* hexagonal Ti$_2$SrBaTe$_6$ (No. 187): MACE-MPA-0 (machine-learned potential) (remark: doubtful: the cell and its end members may not have kept one structure) energy of mixing from BaTiTe3 and SrTiTe3 in the P63/mmc structure 2.464 meV/atom